According to HSE06, AgCuBa₄O₈ (Cmmm) has a calculated band gap of 0.00 eV.